Task: estimate the ωB97M-V//ωB97X-D3(BJ) result for gaseous Al(NEt2)2 (name: bis(diethylamido)aluminium).
Answer: Al(3s) character of the hole left by vertical ionisation 37 %, Al(3p) character of the hole left by vertical ionisation 30 %, N(2p) character of the hole left by vertical ionisation 15 %, C(2p) character of the hole left by vertical ionisation 5 %, ionized-orbital character not attributable to occupied free-atom shells (vertical ionization) 5 % and hole-orbital RMS radius (vertical ionisation) 1.9 Å

Q: What does ωB97M-V//ωB97X-D3(BJ) give for gaseous Al(MeCp)Me (name: methyl(methylcyclopentadienyl)aluminium)?
A: The Al(3s) character of the hole left by vertical ionisation is 40 %, the Al(3p) character of the hole left by vertical ionisation is 27 %, the C(2p) character of the hole left by vertical ionisation is 22 %, the C(2s) character of the hole left by vertical ionisation is 4 %, the ionized-orbital character not attributable to occupied free-atom shells (vertical ionization) is 5 % and the hole-orbital RMS radius (vertical ionisation) is 2.0 Å.